DFT results

rhombohedral Mn2Cs3I8 (R-3m, rhombohedral) was studied in r²SCAN+U+rVV10, where its site moments (Mn) equals 4.39 μB.
rhombohedral Fe8HfSc3 (R3m, rhombohedral) was studied in DFT-r2SCAN, where its site moments (Hf) equals -0.75 μB.